Computed values

crystal & symmetry & system & functional & remark & result \\
\hline
bixbyite In$_2$O$_3$ & - & Li$_{In}$ center, charge 0, C2 symmetry, local vibrational mode: the highest of 3, mainly a stretch of O-O & r2SCAN & - & share of the mode's kinetic energy (on the defect's O) 0.50; share of the mode's kinetic energy (on an O 1.51 Å from the defect's O) 0.50; angle of the motion from a ⟨110⟩ direction (for the defect's O) 5 degrees \\
GaN & - & Be$_{i}$ center, charge +2, C3v symmetry, local vibrational mode: the 3rd highest of 3, 2-fold degenerate, in a phonon gap & r2SCAN & - & share of the mode's kinetic energy (on a Ga 2.27 Å from the defect's Be) 0.03 \\
alpha-quartz GeO2 & P3121 & P on Ge's site next to Y on Ge's site, charge 0, C1 symmetry, local vibrational mode: the 3rd highest of 9, mainly a stretch of O-P & r2SCAN & may lie within the host's longitudinal optical band & share of the mode's kinetic energy (on an O 1.56 Å from the defect's P) 0.62; share of the mode's kinetic energy (on the defect's P) 0.21; angle of the motion from the c axis (for the defect's P) 25 degrees \\
2H-WSe$_2$ & - & Mo$_{W}$–H$_{i}$ pair, 2H polytype, at the measured lattice, charge 0, C2v symmetry, local vibrational mode: the 3rd highest of 3 & r2SCAN & - & share of the mode's kinetic energy (on the defect's H) 0.99; angle of the motion from the c axis (for the defect's H) 1 degrees \\
AlAs & - & O$_{As}$–O$_{As}$ pair, charge +2, C2v symmetry, local vibrational mode: the highest of 10 found about its light atoms, shared by the defect's O and O & r2SCAN & further local modes may be missing & share of the mode's kinetic energy (on one of the defect's two O) 0.39; share of the mode's kinetic energy (on the other of the defect's two O) 0.39; share of the mode's kinetic energy (on an Al 1.90 Å from the defect's O) 0.09; share of the mode's kinetic energy (on an Al 1.94 Å from the defect's O, the highest in share of 4 such) 0.02; share of the mode's kinetic energy (on an Al 1.94 Å from the defect's O, the 2nd highest in share of 4 such) 0.02; share of the mode's kinetic energy (on an Al 1.94 Å from the defect's O, the 3rd highest in share of 4 such) 0.02 \\
ferroelectric orthorhombic HfO$_2$ & - & Sr$_{Hf}$–H$_{i}$ pair, charge -3, C1 symmetry, local vibrational mode: the 3rd highest of 3 & r2SCAN & - & share of the mode's kinetic energy (on the defect's H) 0.93; share of the mode's kinetic energy (on an O 2.28 Å from the defect's H) 0.02; share of the mode's kinetic energy (on an O 2.20 Å from the defect's H) 0.02 \\
zinc-blende GaP & F-43m & N on P's site next to interstitial H, charge +1, C3v symmetry, local vibrational mode: the 2nd highest of 4, a bend or wag of H across its bond to N, 2-fold degenerate & r2SCAN & - & share of the mode's kinetic energy (on the defect's H) 0.91; share of the mode's kinetic energy (on the defect's N) 0.09 \\
Ge & - & Al$_{Ge}$–As$_{Ge}$ pair, at the measured lattice, charge 0, C3v symmetry, local vibrational mode: the 2nd highest of 2, mainly a stretch of As-Al & r2SCAN & - & share of the mode's kinetic energy (on the defect's Al) 0.73; share of the mode's kinetic energy (on an As 2.48 Å from the defect's Al) 0.14; share of the mode's kinetic energy (on a Ge 2.44 Å from the defect's Al, the highest in share of 3 such) 0.03; share of the mode's kinetic energy (on a Ge 2.44 Å from the defect's Al, the 2nd highest in share of 3 such) 0.03; share of the mode's kinetic energy (on a Ge 2.44 Å from the defect's Al, the 3rd highest in share of 3 such) 0.03; angle of the motion from a ⟨111⟩ direction (for the defect's Al) 0 degrees \\
cubic Y$_2$O$_3$ & Ia$\bar{3}$, no. 206 & H$_{i}$–H$_{i}$ pair, charge 0, C1 symmetry, local vibrational mode: the 5th highest of 6, a bend or wag of H across its bond to O & r2SCAN & the structure may be metastable in r2SCAN & share of the mode's kinetic energy (on the defect's H nearest to O) 0.94; share of the mode's kinetic energy (on an O 0.98 Å from the defect's H) 0.02; angle of the motion from a ⟨110⟩ direction (for the defect's H nearest to O) 21 degrees \\
α-SnO & P4/nmm & interstitial H next to interstitial H, charge 0, C4v symmetry, local vibrational mode: the highest of 3, mainly a stretch of H-H & r2SCAN & - & share of the mode's kinetic energy (on the other of the defect's two H) 0.53; share of the mode's kinetic energy (on one of the defect's two H) 0.47; angle of the motion from the c axis (for the other of the defect's two H) 1 degrees \\
zinc-blende GaAs & F-43m & Si on Ga's site next to a vacancy of Ga, charge 0, Cs symmetry, local vibrational mode: the highest of 3 & r2SCAN & the ground state's spin is unsure & share of the mode's kinetic energy (on the defect's Si) 0.82; share of the mode's kinetic energy (on an As 2.37 Å from the defect's Si) 0.11; share of the mode's kinetic energy (on an As 2.41 Å from the defect's Si) 0.05; angle of the motion from a ⟨110⟩ direction (for the defect's Si) 7 degrees \\
zinc-blende InP & F-43m & Si on In's site next to a vacancy of In, charge -1, C1 symmetry, local vibrational mode: the 5th highest of 7, mostly of atoms other than the defect's Si, in a phonon gap & r2SCAN & - & share of the mode's kinetic energy (on a P 2.25 Å from the defect's Si) 0.54; share of the mode's kinetic energy (on a P 2.32 Å from the defect's Si) 0.07; share of the mode's kinetic energy (on the defect's Si) 0.07; share of the mode's kinetic energy (on a nearby In) 0.07; share of the mode's kinetic energy (on a P 2.34 Å from the defect's Si, the higher in share of 2 such) 0.05; share of the mode's kinetic energy (on a P 2.34 Å from the defect's Si, the lower in share of 2 such) 0.05 \\